Simulation summary

Compound, Symmetry, Method, Remark, ω_max(Γ) [cm-1]
SrCdZn2Sn, "Imm2, #44", DFT-PBEsol, without LO-TO splitting, 189
Ba2Ni3, "P-3m1, #164", PET-OMat-S (machine-learned potential), without LO-TO splitting, 235